## Zr adatom on the Si-terminated C49 ZrSi₂(130) surface, most stable bulk-truncated termination
PBEsol results
remark: the same calculation in r2SCAN missed its lab check on pure metals' adatoms; its lowest form is Si vacancy plus Si adatom plus Zr adatom; a lower path may exist; may depend on the cell's size; uses lower magnetic states in which it wasn't relaxed; this ideal face wouldn't be stable in equilibrium
energy difference ΔE (saddle point minus unreconstructed defect) for the path across [001]: 2.45 eV